Calculated properties

Task: estimate the LC-ωPBE-D3(BJ)/SMD//B3LYP-D4 with no outer waters result for the aqueous conversion of [CeCl(H2O)7]³⁺ (square antiprismatic, singlet) to [CeCl(H2O)9]³⁺ (bicapped square antiprismatic, singlet) (balanced by liquid water) (remark: not checked against measurements).
Answer: standard Gibbs energy change at 25 °C 50.6 kJ/mol

Task: estimate the LC-ωPBE-D3(BJ)/SMD//B3LYP-D4 with no outer waters result for the aqueous conversion of [Co(C2H3O2)(H2O)5]²⁺ (octahedral, singlet, ligand bound by 1 carboxyl O) to [Co(C2H3O2)(H2O)4]²⁺ (octahedral, singlet, ligand bound by 2 carboxyl O) (balanced by liquid water; ligand, in any protonation state: acetate) (remark: not checked against measurements).
Answer: standard Gibbs energy change at 25 °C 6.3 kJ/mol

Task: estimate the ωB97M-V/SMD//B3LYP-D4 with 12 explicit outer waters and a learned potential's vibrations result for the aqueous conversion of [Cu(C6H4N3)(H2O)4]⁺ (square pyramidal, doublet, ligand bound by 1 ring N) to [Cu(C6H4N3)(H2O)5]⁺ (octahedral, doublet, ligand bound by 1 ring N) (balanced by liquid water; ligand, in any protonation state: benzotriazole) (remark: not checked against measurements; unsure by about 10 kJ/mol).
Answer: standard Gibbs energy change at 25 °C 5.0 kJ/mol

Q: What does r2SCAN-D4/SMD//B3LYP-D4 with no outer waters give for the aqueous conversion of [Pb(C3H4N2)(H2O)3]²⁺ (distorted seesaw, singlet, ligand bound by 1 ring N, protonated at ring N) to [Pb(C3H4N2)(H2O)5]²⁺ (pentagonal pyramidal, singlet, ligand bound by 1 ring N, protonated at ring N) (balanced by liquid water; ligand, in any protonation state: imidazole) (remark: not checked against measurements)?
A: The standard Gibbs energy change at 25 °C is 10.2 kJ/mol.